Calculated properties

crystal	symmetry	theory	remark	enthalpy of mixing ΔH<sub>mix</sub> from the P2 end members HfTiV<sub>2</sub>O<sub>8</sub> and HfTiMo<sub>2</sub>O<sub>8</sub> [meV atom⁻¹]
HfTiVMoO8	P2	MACE-MPA-0 (machine-learned potential)	doubtful: the cell and its end members may not have kept one structure	-10.46